First-principles data

Compound & Symmetry & System & Method & Volume per atom [Å³/atom] \\
\hline
Y$_2$ZrN$_3$ & P$\bar{3}$m1 & at p = 8 GPa & PBEsol & 12.8 \\